First-principles data

Crystal, Space group, System, Method, Remark, Result
ordered Ba0.75Ca0.25Se, "P4/mmm, tetragonal", -, HSEsol, -, calculated minimum direct band gap 2.660 eV
Mg3ZnHf4Co6, Pm, -, r2SCAN meta-GGA, -, DOS within ~0.4 eV of EF 0.777 states/eV per atom
Y3ScO6, "R3, rhombohedral", -0.8% [0001] uniaxial strain, PET-OMAD-S (machine-learned potential), -, energy relative to the unstrained structure 0.365 meV/atom; axial stress under uniaxial loading (tensile positive) -1.038 GPa
MgGeS3, "C2/c, monoclinic", -, DFT (PBEsol), -, me* 0.30 m_e
Si5Ge4Sn, Imm2, -, WC, doubtful: it includes the strain energy of another functional's geometry, E_f 0.05 eV per atom
Sr2Pd2GeSi, "P4mm, tetragonal", -, r2SCAN meta-GGA, -, ρ 5.796 g/cm^3; nearest-neighbor distance averaged over all atoms 2.752 angstrom; lattice parameter a 4.433 angstrom; c-axis length 7.125 angstrom; avg. NN distance at the Pd site (4 neighbors) 2.547 angstrom
KNbS3, Amm2, -2.4% uniaxial strain along [001], DFT (PBEsol), -, axial stress under uniaxial loading (tensile positive) -0.779 GPa
ordered Ta0.5Nb0.5As, "P3m1, trigonal", -, r2SCAN meta-GGA, -, E_f 0.17 eV per atom
KNdO2, "R-3m, rhombohedral", "biaxial ε∥ = +1%, (10-10) plane", DFT (PBEsol), -, calculated energy gap 0.00 eV
In2Ge2S7, "C2/m, monoclinic", -, DFT (PBEsol), -, V/N 23.8 Å³ per atom
Cs3InBr6, "Fm-3m, cubic", with the lattice vectors of Cs3BiBr6, HSE06 hybrid DFT, -, calculated minimum direct band gap 3.810 eV
In4NSb3, P3m1, -, WC, -, DOS within ~0.2 eV of EF 0.219 states/eV per atom